[BEEF-vdW on rev-vdW-DF2 geometries] clean Al(111), ordered monolayer of the alcohol C18H38O (R-OH → RO* + ½ H2, R = octadecyl), coverage 3.63 molecules nm⁻², 1 per surface cell (remark: not checked against measurements): work function of the uncoated surface = 4.29 eV
[optB88-vdW on rev-vdW-DF2 geometries] clean Ru(0001), ordered monolayer of the phosphonic acid C10H6F17O3P (R-PO(OH)2 → RPO3H* + ½ H2, R = 1H,1H,2H,2H-perfluorodecyl), coverage 2.65 molecules nm⁻², 1 per surface cell (remark: not checked against measurements; noisy by about 0.05 eV): work function of the uncoated surface = 5.33 eV